Computed values

Q: What does LAK ΔSCF on r2SCAN geometries give for a Ti atom (bonded to 1 C at 2.03 Å and 5 N at 2.06 to 2.25 Å; bonded to the added C; in the electrode's outer plane) at C on O's site (2.2 Å into the monoclinic HfO2(010) from the electrode's outer plane) in a stack of m-HfO2(010) with TiN(001) top and bottom electrodes (remark: atoms' shifts narrowly missed their lab check; one small model of the interface; the stack has a lower, rebuilt form; includes a wider rearrangement of the stack)?
A: The defect-induced shift in the Ti 2p binding energy of the same atom is 0.25 eV.